CuCl2(001), reaction Cu* + 2 Cl* + 2 PF3(g) → Cu vacancy + CuCl2(PF3)2(g) at a top Cu atom (originally bonded to 4 Cl), 1.67 nm² surface cell | rev-vdW-DF2//r2SCAN+rVV10 (remark: not checked against measurements; a lower magnetic state may exist; its electronic state is in doubt) | ΔE_overall per atom removed 1.92 eV
ScF3(100) (5-fold-coordinated site), reaction Sc* + 3 F* + 2 CH3SH(g) → Sc vacancy + ScF(SCH3)2(g) + 2 HF(g) at a top Sc atom (originally bonded to 5 F), 1.62 nm² surface cell | r2SCAN+rVV10 (remark: this method missed its lab check on which materials etch; includes a rearrangement of the surface; the vacancy's form may be peculiar to r2SCAN+rVV10) | ΔE_overall per atom removed 7.24 eV
MgF2(s) (P42/mnm), etch reaction MgF2(s) + 2 CH3SH(g) → Mg(SCH3)2(g) + 2 HF(g) | RPBE//r2SCAN+rVV10 (remark: only r2SCAN+rVV10 has a lab check's verdict) | ΔE_overall per atom removed 4.40 eV
GaF3(01-12) at its sixfold site, reaction Ga* + 3 F* + Si(CH3)3(OCH3)(g) → Ga vacancy + GaF2(OCH3)(g) + SiF(CH3)3(g) at a top Ga atom (originally bonded to 6 F), 2.01 nm² cell | rev-vdW-DF2//r2SCAN+rVV10 (remark: r2SCAN+rVV10 missed its lab check on which materials etch) | ΔE_overall per atom removed 3.30 eV
bulk SrF2 (Fm-3m), etch reaction SrF2(s) + 2 CH3OH(g) → Sr(OCH3)2(g) + 2 HF(g) | HSE06-D3(BJ)//r2SCAN+rVV10 (remark: only r2SCAN+rVV10 has a lab check's verdict) | ΔE_overall per atom removed 5.94 eV
fluorinated α-Al2O3(0001), θ(F) = 10.2 nm⁻², reaction Al* + 3 F* + iPrOH(g) → Al vacancy + AlF2(OiPr)(g) + HF(g) at a top Al atom (originally bonded to 3 F and 3 O), reconstructed surface, 1.37 nm² cell | ωB97M-V//r2SCAN+rVV10 (remark: r2SCAN+rVV10 missed its lab check on which materials etch; the surface has many rebuilt forms, and lower ones may exist) | ΔE_overall per atom removed 5.10 eV
α-AlF3(01-12) at its sixfold site, reaction Al* + 3 F* + 2 H(Me2amd)(g) → Al vacancy + AlF(Me2amd)2(g) + 2 HF(g) (Me2amd = N,N'-dimethylacetamidinate) at a top Al atom (originally bonded to 6 F), 1.92 nm² cell | r2SCAN+rVV10 (remark: this method missed its lab check on which materials etch) | ΔE_overall per atom removed 5.96 eV
CuBr(110), reaction Cu* + Br* + 2 PMe3(g) → Cu vacancy + CuBr(PMe3)2(g) at a top Cu atom (originally bonded to 3 Br), 1.78 nm² surface cell | RPBE//r2SCAN+rVV10 (remark: not checked against measurements; the whole slab distorted, so it may not be the real surface) | ΔE_overall per atom removed -0.99 eV
FeF3(01-12) (5-fold-coordinated site), reaction Fe* + 3 F* + 3 Sn(acac)2(g) → Fe vacancy + Fe(acac)3(g) + 3 SnF(acac)(g) at a top Fe atom (originally bonded to 5 F), 1.33 nm² surface cell | rev-vdW-DF2//r2SCAN+rVV10 (remark: r2SCAN+rVV10 missed its lab check on which materials etch; another spin state is close in energy) | ΔE_overall per atom removed 2.21 eV
fluorinated monoclinic ZrO2(-111), with 18.0 F per nm², reaction Zr* + 4 F* + 4 Si(CH3)3(OCH3)(g) → Zr vacancy + Zr(OCH3)4(g) + 4 SiF(CH3)3(g) at a top Zr atom (originally bonded to 6 F; already out on the surface, 6.4 Å from its lattice site), in a rebuilt form of the surface, 1.33 nm² cell | RPBE//r2SCAN+rVV10 (remark: r2SCAN+rVV10 missed its lab check on which materials etch; the surface has many rebuilt forms, and lower ones may exist; the surface is metastable, as it has a lower form) | ΔE_overall per atom removed 0.57 eV
Ni(s) (Fm-3m), etch reaction Ni(s) + CO(g) → Ni(CO)(g) | RPBE//r2SCAN+rVV10 (remark: not checked against measurements) | ΔE_overall per atom removed 1.79 eV
bulk BaF2 (Fm-3m), etch reaction BaF2(s) + 2 HCOOH(g) → Ba(HCOO)2(g) + 2 HF(g) | ωB97M-V//r2SCAN+rVV10 (remark: only r2SCAN+rVV10 has a lab check's verdict) | ΔE_overall per atom removed 3.63 eV
SnO2(110) (rutile, fluorinated, F coverage 9.3 nm⁻²), reaction Sn* + 4 F* + 3 Ga(NMe2)3(g) → Sn vacancy + SnF(NMe2)3(g) + 3 GaF(NMe2)2(g) at a top Sn atom (originally bonded to 5 O and 1 F), 1.29 nm² surface cell | ωB97M-V//r2SCAN+rVV10 (remark: r2SCAN+rVV10 missed its lab check on which materials etch; sensitive to the slab's thickness) | ΔE_overall per atom removed 5.28 eV
β-ZrF4(100) + 1 ZrF4 unit, reaction Zr* + 4 F* + 2 Si(CH3)3(OCH3)(g) → ZrF2(OCH3)2(g) + 2 SiF(CH3)3(g) at the added Zr atom (originally bonded to 6 F), 1.54 nm² surface cell | ωB97M-V//r2SCAN+rVV10 (remark: r2SCAN+rVV10 missed its lab check on which materials etch) | ΔE_overall per atom removed 1.80 eV
amorphous-state ZrF4, reaction Zr* + 4 F* + 3 HBr(g) → Zr vacancy + ZrFBr3(g) + 3 HF(g) at a top Zr atom (originally bonded to 6 F), 1.39 nm² surface cell | ωB97M-V//r2SCAN+rVV10 (remark: r2SCAN+rVV10 missed its lab check on which materials etch; one site of one small amorphous model) | ΔE_overall per atom removed 3.62 eV
clean NiO(100) slab, reaction Ni* + 2 HCl(g) + 2 CO(g) → Ni vacancy holding 2 H + NiCl2(CO)2(g) at a top Ni atom (originally bonded to 5 O), 1.38 nm² surface cell | ωB97M-V//r2SCAN+rVV10 (remark: not checked against measurements) | ΔE_overall per atom removed -0.27 eV